DFT results

- CdLi2GeSe2Te2 (space group C2): DFT (PBEsol) lowest q = 0 optical phonon frequency ν_opt (minus sign if imaginary) 43.07 1/cm
- potassium lutetium sulfide (space group R-3m), keeping the KInS2 lattice: PET-OMAD-S (machine-learned potential) lowest q = 0 optical phonon frequency ν_opt (minus sign if imaginary) 97.24 1/cm